With PBEsol, we obtain for the tetragonal W5Mo4(101) surface (I4/mmm) (11.9 Å film) a specific surface energy of 3.85 J/m^2.

Calculations on the Sn_{Ir} defect in hexagonal IrAl3 (P63/mmc) (5.56% Sn) with r2SCAN yield a N(E) within ~0.4 eV of E_F of 0.203 states/eV per atom.

With LDA, we obtain for the hexagonal UHg2(11-20) surface (P6/mmm) (10.1 Å film) (remark: doubtful: it includes the strain energy of another functional's geometry) a specific surface energy of 1.22 J/m^2.

With HSE06, we obtain for the tetragonal YIr2GaSi(100) surface (P4/nmm) (8.1 Å film) (remark: doubtful: it includes the strain energy of another functional's geometry) a specific surface energy of 1.81 J/m^2.